crystal  case  method  remark  result
adsorbed-state dissociation Al(CH₃CH(CH₂)CH₃)(CH₂CHCH₂)* → Al(CH₂CHCH₂)* + CH₃CH(CH₂)CH₃* on NiAl(110) terminated by both Al and Ni  -  RPBE//rev-vdW-DF2  -  transition-state energy relative to the adsorbed reactant 0.83 eV
dissociation of adsorbed SiF₂(CH₃)₂ into adsorbed SiF(CH₃)₂ and F on Ru(0001)  -  optB88-vdW//rev-vdW-DF2  the same calculation in rev-vdW-DF2 missed its lab check; DFT didn't follow the whole path  transition-state energy relative to the adsorbed reactant 0.86 eV; ETS − E(gas-phase reactant) 0.36 eV
dissociation of adsorbed SiN into adsorbed N and Si atoms on the Si-terminated (111) surface of C54-TiSi₂  -  rev-vdW-DF2  this method missed its lab check  transition-state energy relative to the adsorbed reactant 0.59 eV
the reaction Ru(Me-amd)2(CO)2* → Ru(CH3NC(CH3)NCH2)(Me-amd)(CO)2* + H* on Al-terminated RuAl(100)  Me-amd: N,N'-dimethylacetamidinate  rev-vdW-DF2  this method missed its lab check  transition-state energy relative to the adsorbed reactant 1.59 eV; ETS − E(gas-phase reactant) -0.60 eV
decomposition of surface-bound SiClN(CH₃)₂ to surface-bound N(CH₃)₂ and SiCl on silicon-terminated tetragonal WSi₂(112)  -  r2SCAN+rVV10//rev-vdW-DF2  the same calculation in rev-vdW-DF2 missed its lab check  transition-state energy relative to the adsorbed reactant 0.12 eV
splitting of adsorbed AlCl₃ into adsorbed AlCl₂ and one chlorine adatom on the Al-terminated (001) face of theta-phase CuAl₂ precovered with copper at an areal density of 21.9 atoms/nm²  in-plane cell area 1.46 nm²  RPBE//rev-vdW-DF2  the surface itself rearranges; the layer rearranges into a lower form than its reference; an adsorbed state may be short-lived; the layer has a lower arrangement that the search missed; the barrier may be too high, as the path starts above the reactants' lowest state; the saddle has no imaginary mode on a rigid slab; counts from the reactant's rearranged layer; the top may be too high, as its layer is in a higher form than the reactant's; the layer is metastable; the saddle is mainly another motion than the bond's breaking  transition-state energy relative to the adsorbed reactant 1.47 eV
SiCl₂F_ad → SiCl₂_ad + F_ad on PtSi (011) (Si-terminated, axes b < a < c)  -  r2SCAN+rVV10//rev-vdW-DF2  the same calculation in rev-vdW-DF2 missed its lab check  transition-state energy relative to the adsorbed reactant 0.75 eV
the reaction Sc(Me-amd)2* → Sc(CH3NC(CH3)NCH2)(Me-amd)* + H* on Al/Sc-terminated Al3Sc(111)  Me-amd: N,N'-dimethylacetamidinate  rev-vdW-DF2  this method missed its lab check  transition-state energy relative to the adsorbed reactant 0.93 eV
BO* dissociation to B* and O* on the Si-terminated TaSi₂(10-12) surface  -  optB88-vdW//rev-vdW-DF2  the same calculation in rev-vdW-DF2 missed its lab check  transition-state energy relative to the adsorbed reactant 0.68 eV
reaction Me-amd* → CH3CNCH3* + CH3N* on Si-terminated IrSi(011) (axes b < a < c)  Me-amd: N,N'-dimethylacetamidinate  rev-vdW-DF2  this method missed its lab check  transition-state energy relative to the adsorbed reactant 0.92 eV
surface reaction Hf(NH₃)Cl₄(ads) → Hf(HCl)(NH₂)Cl₃(ads) on HfN(100) with Hf/N termination  -  rev-vdW-DF2  this method missed its lab check; the program warned about an electronic state  transition-state energy relative to the adsorbed reactant 1.62 eV
CH₃CHCH₂* → CH₂CHCH₂* + H* on Co/Si-terminated CoSi(100)  -  optB88-vdW//rev-vdW-DF2  the same calculation in rev-vdW-DF2 missed its lab check  transition-state energy relative to the adsorbed reactant 0.70 eV; ETS − E(gas-phase reactant) -0.59 eV
the reaction CH3OH* → CH2OH* + H* on Ir(111)  -  rev-vdW-DF2  this method missed its lab check  transition-state energy relative to the adsorbed reactant 0.72 eV; ETS − E(gas-phase reactant) 0.02 eV
dissociation of adsorbed SiHCl₃ into adsorbed SiHCl₂ and Cl on Cu(111)  -  optB88-vdW//rev-vdW-DF2  the same calculation in rev-vdW-DF2 missed its lab check  transition-state energy relative to the adsorbed reactant 0.76 eV; ETS − E(gas-phase reactant) 0.27 eV
SiH₂F₂_ad → SiH₂F_ad + F_ad on RhSi(011) (MnP-type, Si-terminated, axes b < a < c)  -  optB88-vdW//rev-vdW-DF2  the same calculation in rev-vdW-DF2 missed its lab check; further bonds break past the saddle  transition-state energy relative to the adsorbed reactant 0.33 eV; ETS − E(gas-phase reactant) -0.18 eV
elementary step Rh(CH₂CHCH₂)* → Rh* + CH₂CHCH₂* over the (111) facet of rhodium with oxygen preadsorbed at 11.9 atoms nm⁻²  in-plane cell area 1.01 nm²  rev-vdW-DF2  this method missed its lab check on clean surfaces' barriers; the layer rearranges into a higher form than its reference, and a lower one may exist; the barrier may be too high, as the path starts above the reactants' lowest state  transition-state energy relative to the adsorbed reactant 2.34 eV; reverse reaction barrier with respect to separately adsorbed products 1.56 eV
Al(C₂H₅)₂Cl* fragmentation step giving Al(C₂H₅)Cl* + C₂H₅* on a CoAl(110) slab with an Al/Co mixed termination  -  RPBE//rev-vdW-DF2  -  transition-state energy relative to the adsorbed reactant 0.02 eV; ETS − E(gas-phase reactant) -0.37 eV
reaction Ni(cyclo[CCHCHCHCH])(Cp)* → Ni(Cp)* + cyclo[CCHCHCHCH]* on Ni/Si-terminated NiSi(111)  -  optB88-vdW//rev-vdW-DF2  the same calculation in rev-vdW-DF2 missed its lab check; the saddle has no imaginary mode on a rigid slab  transition-state energy relative to the adsorbed reactant 0.02 eV
the reaction MoCpN* → Mo(Cp)* + N* on Mo(110)  -  r2SCAN+rVV10//rev-vdW-DF2  the same calculation in rev-vdW-DF2 missed its lab check  transition-state energy relative to the adsorbed reactant 1.02 eV
reaction MoHCp2* → MoCp2* + H* on Mo/Si-terminated tetragonal MoSi2(110)  -  RPBE//rev-vdW-DF2  -  transition-state energy relative to the adsorbed reactant 0.58 eV
cyclo[CH(CH₂CH₃)CH₂CH₂CH₂CH₂]* → cyclo[C(CH₂CH₃)CH₂CH₂CH₂CH₂]* + H* on Co(0001)  -  r2SCAN+rVV10//rev-vdW-DF2  the same calculation in rev-vdW-DF2 missed its lab check  transition-state energy relative to the adsorbed reactant 1.17 eV; ETS − E(gas-phase reactant) 0.33 eV
AlH₃Br* ⟶ AlH₂Br* + H* at the Al-terminated (110) facet of γ-phase TiAl  -  RPBE//rev-vdW-DF2  a bond is so stretched that an adsorbate may be little more than its pieces  transition-state energy relative to the adsorbed reactant 0.20 eV
C₂H₂* → CHC* + H* on the Al-terminated Al₃Ti(110) surface  -  optB88-vdW//rev-vdW-DF2  the same calculation in rev-vdW-DF2 missed its lab check  transition-state energy relative to the adsorbed reactant 1.05 eV; ETS − E(gas-phase reactant) -1.17 eV
reaction Mo((CH3)3CN)2(N(CH3)2)2(NH2)* → Mo((CH3)3CN)2(N(CH3)2)2* + NH2* on Mo/N-terminated β-Mo2N(001)  -  optB88-vdW//rev-vdW-DF2  the same calculation in rev-vdW-DF2 missed its lab check  transition-state energy relative to the adsorbed reactant 0.37 eV